DFT results

r²SCAN+rVV10 predicts that reconstructed fluorinated h-La2O3(0001) with F, after adsorption of 6.7 HF per nm² (A = 1.20 nm² per surface cell) (remark: a rebuilt layer, which a real surface needn't reach; from a provisional projection) has an initial average ICOHP of the back bonds to fluorine and oxygen left intact by the modification, for surface lanthanum that binds 1 of the introduced fluorine atoms of -3.21 eV and an ICOHP averaged over the intact back bonds from surface La carrying 1 added F to its F and O neighbors, after modification of -3.07 eV.